Calculations on hydrogen interstitial (H_i) in a-In-W-Zn-O with In:W:Zn = 3:1:2 (avg. over sites) with HSE06 + transition-state theory with r²SCAN prefactors (remark: a learned potential made the glass; not checked against measurements) yield a log10 of the hop rate (s⁻¹) for the lowest-barrier jump of metal-bound H to form a hydroxyl, charge state -1, 100 °C of 0.8, a log10 of the hop rate (s⁻¹) for the lowest-barrier jump of metal-bound H to form a hydroxyl, charge state -1, 250 °C of 4.3 and a log10 of the hop rate (s⁻¹) for the lowest-barrier jump of metal-bound H to form a hydroxyl, charge state -1, 400 °C of 6.2.
Calculations on an H-occupied O vacancy in amorphous In-W oxide with In:W = 5:1 (avg. over sites) with HSE06 + transition-state theory with r²SCAN prefactors (remark: a learned potential made the glass; not checked against measurements; in r2SCAN it would probably ionise first at some sites) yield a log10 of the hop rate (s⁻¹) for the lowest-barrier jump of metal-bound H to form a hydroxyl, charge state +1, 100 °C of -1.5, a log10 of the hop rate (s⁻¹) for the lowest-barrier jump of metal-bound H to form a hydroxyl, charge state +1, 250 °C of 2.6 and a log10 of the hop rate (s⁻¹) for the lowest-barrier jump of metal-bound H to form a hydroxyl, charge state +1, 400 °C of 5.0.